DFT results

Compound	Case	Method	Remark	ΔBE(O 1s) vs. O bonded to C and Si in TEOS(g) [eV]
pristine surface of amorphous InGaZnO4	O atom (bonded to C and Si; O-C 1.42 Å, O-Si 1.64 Å) of intact adsorbed Si(OEt)4, coverage = 0.86/nm2	PBEsol ΔSCF on r2SCAN+rVV10 geometries	not checked against measurements; one small patch, and a learned potential made the glass; at best metastable, as a reacted form is lower	-0.03